DFT (PBEsol) predicts that K2LiSb (Cmcm) has an electron effective mass of 0.16 electron masses.
r2SCAN meta-GGA predicts that Zr4Rh4SbAs3 (P-43m) (uniaxial [001] strain of -2.25%, laterally clamped) (remark: doubtful) has an electron effective mass of 0.35 electron masses.